| Compound | Space group | System | Method | Remark | Result |
|---|---|---|---|---|---|
| PtNi3Ge2Si2 | Amm2 | - | PBEsol | without LO-TO splitting | ω_max(Γ) 359 cm⁻¹ |
| infinite-layer SrCuO₂ | - | - | AM05 | doubtful | bare c-axis plasma frequency ω_p,c 0.400 eV |
| Ca₂Pd₂Sn intermetallic | Immm, No. 71 | - | r²SCAN | - | mean atomic volume 23 Å3/atom |
| CuSn2 | Pnnm | - | r2SCAN-L | - | density of states within about 0.2 eV of the Fermi energy 0.364 states/eV per atom |
| TiMo₃S₆Te₂ | P3m1, No. 156 | lattice fixed to that of ZrMo₃S₆Te₂ | PBEsol | - | density of states within about 0.4 eV of the Fermi energy 0.260 states/eV per atom; largest local spin magnetic moment μ_spin 0.000 μB |
| lanthanum copper oxide La₄Cu₂O | I4/mmm, No. 139 | - | MACE-MPA-0 (machine-learned potential) | without LO-TO splitting | ω_max(Γ) 241 cm⁻¹ |
| In₅NP₂As₂ | R3m, No. 160 | -0.8% (0001) biaxial strain | MACE-MPA-0 (machine-learned potential) | - | lowest optical phonon frequency at Γ (imaginary shown as negative) 33.29 cm⁻¹ |
| Cu₂MnSnSSe₃ | Cm, No. 8 | - | LDA | - | magnetic moment per atom 0.6 μB/atom |
| VFe2Al | Fm-3m | - | PBEsol | without LO-TO splitting | ω_max(Γ) 391 cm⁻¹ |
| YSc₂Rh₃Ni₃In₃ | Imm2, No. 44 | - | SG4 | - | mean atomic volume 16 Å3/atom |
| Nb₅Ni intermetallic | P4/mmm, No. 123 | - | PBEsol | without LO-TO splitting | ω_max(Γ) 231 cm⁻¹ |
| Zn4GaGe | Pmmm | - | HSE06 | doubtful: it includes the strain energy of another functional's geometry | ΔH_f 0.1 eV per atom |
| LiScAuAl intermetallic | F4̄3m, No. 216 | - | MACE-MPA-0 (machine-learned potential) | without LO-TO splitting | ω_max(Γ) 353 cm⁻¹ |
| Li2Ga2Se3Te | C2 | - | EV93 | - | calculated E_g 2.5 eV |
| hafnium niobium molybdenum carbide Hf₄NbMoC₆ | C2/m, No. 12 | - | HSE06 | - | density of states within about 0.4 eV of the Fermi energy 0.204 states/eV per atom |
| ordered AgBr₀.₂I₀.₈ | I4/mmm, No. 139 | +1% (110) biaxial strain | CHGNet 0.3.0+D3(BJ) (machine-learned potential) | - | mean atomic volume 27 Å3/atom |